Computed values

r2SCAN+D4 run on As3Se4 (R-3m), (01-18) surface finished: surface energy γ = 0.14 J/m2